Simulation summary

## α-cristobalite SiO2(101) with 4.9 single silanols per nm², reaction O-H* + Si2Cl6 → O-Si(SiCl3)Cl2* + HCl (first ligand exchange; SiCl3 = trichlorosilyl), 1.63 nm² cell
transition-state theory on rev-vdW-DF2//r2SCAN+rVV10 results
remark: r2SCAN+rVV10 missed its lab check on barriers
log10[k(300 °C)/s⁻¹], starting from the adsorbed state: 5.8
log10[k(400 °C)/s⁻¹], starting from the adsorbed state: 6.7

## Si(100)-(2×1), with one OH and one H on each dimer, and every OH on the same side of the row, etch step (*Si)2(*SiH)Si(OH) + H2O(g) + H2O(g) → (*Si)2Si(OH)2 + *SiH2 + H2O(g) (H2O breaking the Si-Si dimer bond, with a second H2O as the proton's relay), 1.18 nm² cell
transition-state theory on HSE06-D3(BJ)//r2SCAN+rVV10 results
remark: r2SCAN+rVV10 missed its lab check on barriers; a higher saddle may lie on the way
log10 of the kinetic constant in s⁻¹ for the adsorbed molecule passing over the barrier at 25 °C: -15.3
log10 of the kinetic constant in s⁻¹ for the adsorbed molecule passing over the barrier at 250 °C: -3.7
log10 of the kinetic constant in s⁻¹ for the adsorbed molecule passing over the barrier at 600 °C: 2.5